First-principles data

RPBE gives Si on the Al sublattice at the Σ5 (310)[001] symmetric tilt GB of Cu3Au-type Al$_{3}$Sc (one solute atom per 1.06 nm²) (remark: not checked against measurements) a lowest segregation energy, referenced to a substitutional site in bulk Al$_{3}$Sc (negative values favour segregation) of -0.50 eV. PBEsol predicts that Cu_Al at the Al$_{3}$Sc(111)/α-quartz SiO$_{2}$(0001) coincidence interface with O-terminated SiO$_{2}$ (one solute atom per 0.87 nm², matched at 3:4 surface cells, rotated by 30°, SiO2 strained by 1.7% and 1.7%) (remark: not checked against measurements; an idealized interface, with no sites tried inside the SiO2; the partner has distorted; a lower structure may exist; the solute relaxes over 1 Å off that site) has a lowest segregation energy, referenced to a substitutional site in bulk Al$_{3}$Sc (negative values favour segregation) of -0.63 eV.